Computed values

1. ordered W₀.₇₅Mo₀.₂₅Se₂ in Pmm2, Se-site Br (site 1 of 4), 1 out of 16: GGA-PBE computed widest gap near the Fermi level 0.671 eV, computed gap between filled and empty levels 0.000 eV
2. ordered CuIn₀.₅Ga₀.₅O₂ in P3̄m1, neutral Cu vacancy, 32-site supercell: HSE06 hybrid DFT computed widest gap near the Fermi level 1.371 eV, computed gap between filled and empty levels 0.000 eV, net spin moment of the cell 1 μB, largest spin moment on one atom 0.202 μB